{"formula": "Ba2Rh5Sb4", "sg": "Fmmm", "xc": "DFT-r2SCAN", "real part of the dielectric function at 633 nm": 1.2, "absorptive part ε2 of the complex permittivity for 633 nm light": 14}
{"formula": "Cu3Pt4O12", "sg": "Im-3", "xc": "DFT-r2SCAN", "abs(m_spin) on Cu (SOC) [μB]": 0.25}
{"formula": "La2Zn4Ga3Si", "sg": "P-4m2", "xc": "DFT-r2SCAN", "real part of the dielectric function at 633 nm": 1.7, "absorptive part ε2 of the complex permittivity for 633 nm light": 29}
{"formula": "Ti2MnRh3", "sg": "Cmmm", "xc": "DFT-r2SCAN", "plasma frequency [eV]": 4.07, "vF,rms [×10⁵ m/s]": 4.30, "bulk resistivity × electron mean free path [×10⁻¹⁶ Ω m²]": 13.4, "plasma frequency along the direction where it is lowest [eV]": 3.02, "maximum plasma frequency [eV]": 5.37, "best-axis ρλ [×10⁻¹⁶ Ω m²]": 7.61}
{"formula": "Ge3TeSe2", "sg": "Cmc21", "xc": "r2SCAN+rVV10", "effective mass of electrons along the crystallographic a axis [m0]": 0.32, "me* along b [m0]": 0.38, "electron effective mass along c [m0]": 1.5}
{"formula": "TlYSe2", "sg": "P63/mmc", "xc": "r2SCAN+rVV10", "in-plane (ab) electron effective mass [m0]": 0.49, "electron effective mass along c [m0]": 0.55}
{"formula": "Cu10Fe4S20Sn5Zn", "sg": "I-42m", "xc": "DFT-r2SCAN", "E_hull [meV atom⁻¹]": 17, "cohesive energy Ec [eV/atom]": 3.86, "crystallographic density Dx [g/cm3]": 4.54, "spin-orbit-corrected formation energy per atom [eV/atom]": -0.493}
{"formula": "Ba6PdRh", "sg": "C2/m", "xc": "r2SCAN+rVV10", "barium 5p occupation number per atom": 6.0, "mean energy of the filled barium 5p states measured from the Fermi level [eV]": -14.20, "rhodium 4d occupation number per atom": 9.1, "mean energy of the filled rhodium 4d states measured from the Fermi level [eV]": -1.86, "palladium 4d occupation number per atom": 9.7, "mean energy of the filled palladium 4d states measured from the Fermi level [eV]": -2.90}
{"formula": "EuLa2Pb3Pt2Rh", "sg": "Amm2", "xc": "DFT-r2SCAN", "Pb 6s partial density of states at the Fermi level per eV per Pb atom": 0.016, "Pb 6p partial density of states at the Fermi level per eV per Pb atom": 0.50}
{"formula": "Ag2Ba2Ga3", "sg": "C2/m", "xc": "DFT-r2SCAN", "barium 5p occupation number per atom": 6.0, "mean energy of the filled barium 5p states measured from the Fermi level [eV]": -13.94, "silver 4d occupation number per atom": 9.8, "mean energy of the filled silver 4d states measured from the Fermi level [eV]": -5.04, "gallium 4s occupation number per atom": 1.3, "mean energy of the filled gallium 4s states measured from the Fermi level [eV]": -6.22}
{"formula": "Br6CoPu", "sg": "C2/m", "xc": "DFT-HSE06", "max. abs. magnetic moment per Pu atom (within atomic spheres) [μB]": 4.09, "max. abs. magnetic moment per Co atom (within atomic spheres) [μB]": 2.67}
{"formula": "CaCs2S4Zn2", "sg": "C2/m", "xc": "r2SCAN+rVV10", "formation energy per atom [eV/atom]": -1.50}
{"formula": "CuSiSr", "sg": "P63/mmc", "xc": "DFT-r2SCAN", "product of resistivity and electron mean free path along the least favourable axis [×10⁻¹⁶ Ω m²]": 155}
{"formula": "CrCu3Se4", "sg": "I-42m", "xc": "DFT-r2SCAN", "plasma frequency [eV]": 2.18, "vF,rms [×10⁵ m/s]": 2.80, "bulk resistivity × electron mean free path [×10⁻¹⁶ Ω m²]": 31.2, "plasma frequency along the direction where it is lowest [eV]": 1.66, "maximum plasma frequency [eV]": 2.40, "best-axis ρλ [×10⁻¹⁶ Ω m²]": 26.4}
{"formula": "Co6Y12Zn", "sg": "Im-3", "xc": "DFT-r2SCAN", "yttrium 4d occupation number per atom": 2.1, "mean energy of the filled yttrium 4d states measured from the Fermi level [eV]": -1.40, "cobalt 3d occupation number per atom": 7.9, "mean energy of the filled cobalt 3d states measured from the Fermi level [eV]": -1.78, "zinc 3d occupation number per atom": 10, "mean energy of the filled zinc 3d states measured from the Fermi level [eV]": -6.64}
{"formula": "AgGa2Sn", "sg": "C2/c", "xc": "DFT-r2SCAN", "optical reflectivity R at 450 nm [%]": 81, "optical reflectivity R at 550 nm [%]": 80, "optical reflectivity R at 633 nm [%]": 81, "optical reflectivity R at 650 nm [%]": 81}
{"formula": "BCa2N2", "sg": "I4/mmm", "xc": "DFT-r2SCAN", "real part of the dielectric function at 633 nm": 0.57, "absorptive part ε2 of the complex permittivity for 633 nm light": 3.6}
{"formula": "MgMn4O22Si8", "sg": "P1", "xc": "r2SCAN+U", "average atomic basin volume of magnesium from Bader analysis [Å3]": 5.0, "average atomic basin volume of manganese from Bader analysis [Å3]": 9.8, "average atomic basin volume of silicon from Bader analysis [Å3]": 2.8, "average atomic basin volume of oxygen from Bader analysis [Å3]": 16.0}
{"formula": "ZrTeSeS", "sg": "P21/m", "xc": "r2SCAN+rVV10", "volume per atom [Å³/atom]": 24.5}
{"formula": "AlIr4La2Sn3", "sg": "P-4m2", "xc": "DFT-r2SCAN", "modulus of elasticity in shear [GPa]": 30.9, "E-modulus [GPa]": 86.3, "lateral contraction ratio ν": 0.40, "crystallographic density Dx [g/cm3]": 11.2, "bulk modulus [GPa]": 138, "A^U": 0.25}
{"formula": "BaK4P2S8", "sg": "Ibam", "xc": "r2SCAN+rVV10", "principal EFG component Vzz at the Ba site [×10²¹ V/m²]": 1.59, "EFG asymmetry parameter η at the Ba site": 0.34, "absolute value of the nuclear quadrupole coupling constant of barium [MHz]": 9.06, "position of the highest-frequency peak in the barium NQR spectrum [MHz]": 4.61, "principal EFG component Vzz at the P site [×10²¹ V/m²]": 1.35, "EFG asymmetry parameter η at the P site": 0.76}
{"formula": "Au4Ba2CaGa3", "sg": "P-4m2", "xc": "DFT-r2SCAN", "Fermi-level density of states [per eV per atom]": 0.55}
{"formula": "La2RhPd4Sb3", "sg": "P-4m2", "xc": "DFT-r2SCAN", "C_abs/V of a small sphere in water (400–700 nm) [μm²/μm³]": 20, "C_abs/V of a small sphere in water (700–1350 nm) [μm²/μm³]": 7.3}
{"formula": "AlPtRuZn", "sg": "F-43m", "xc": "DFT-r2SCAN", "interband ε2 at 0.5 eV": 22, "interband ε2 at 0.75 eV": 14, "interband ε2 at 1 eV": 12, "interband ε2 at 1.25 eV": 12, "interband ε2 at 1.5 eV": 13, "interband ε2 at 2 eV": 14}